Crystal & Symmetry & System & Functional & Remark & Net magnetic moment [μB per atom] \\
\hline
Co4In3Ni3 intermetallic & P3m1 & - & DFT (r2SCAN) & - & 0.93 \\
RhCo5Ni4 & P3m1 & -2.25% biaxial strain in the (0001) plane & MS-PBEl & - & 1.20 \\
Zr3FeSe6 (zirconium iron selenide) & R-3 & - & DFT (r2SCAN) & - & 0.32 \\
TiCo intermetallic & Pm-3m & uniaxial strain ∥ [111]: -3.6% & LDA (VWN) & doubtful & 0.00 \\
Cr2Cu2S5Sr2Te & Pm & lattice fixed to that of Ba2Cu2Cr2TeS5 & mBJ & - & 0.50 \\
Al4FeMn4Ni4Ru3 & P-43m & lattice fixed to that of Mn4FeRu3Ni4Ga4 & BEEF-vdW & - & 1.00 \\
Br5ClCrCs2 & I4mm & FM spin arrangement & r2SCAN+SOC & - & 0.26 \\
TaTi3Co12 intermetallic & Immm & - & DFT (r2SCAN) & doubtful & 0.89 \\
TiVFeCo intermetallic & F-43m & (001) in-plane biaxial strain of +1.6%, no out-of-plane cell relaxation & DFT (r2SCAN) & doubtful & 0.42 \\
CuFePb intermetallic & P4/nmm & lattice fixed to that of CuFeSb & hybrid DFT (HSE06) & - & 0.88 \\
C15 Ni2Pu & Fd-3m & - & optPBE-vdW & - & 1.71 \\
Cs2RuI6 (cesium ruthenium iodide) & Fm-3m & - & DFT (r2SCAN) & - & 0.22 \\
Fe4Ir2GaSn intermetallic & P-4m2 & lattice fixed to that of Fe4Ir2GaGe & optB86b-vdW & - & 1.20 \\
URuGa5 & P4/mmm & - & hybrid DFT (HSE06) & - & 0.00 \\
CaRuPb2O6 (calcium ruthenium lead oxide) & R3 & R3 site ordering, fraction of unlike pairs = 43% & hybrid DFT (HSE06) & - & 0.20 \\
MoRhCo6 & P4/mmm & - & DFT (PBEsol) & doubtful & 0.74 \\